Simulation summary

We ran M06-SX on ZnCdBeSe$_3$ (Imm2, #44) and found that its theoretical smallest direct gap is 2.677 eV.
We ran DFT (PBEsol) on Zn$_3$Be$_2$S$_4$Te (R3m, #160) and found that its mean electron mass is 0.21 electron masses.